First-principles data

Hf3Zr2TiC3N3 (space group P31m) by rVV10 (remark: doubtful: it includes the strain energy of another functional's geometry) => mixing enthalpy with respect to P3m1 HfZrCN and P3m1 HfTiCN 10.74 meV per atom